Computed values

compound	functional	remark	work of separation [J/m²]
Fm3̄m Ag (110)/Cmce FeSi₂ (110), fit 3	r²SCAN+rVV10	this method failed a lab check: work of separation	2.20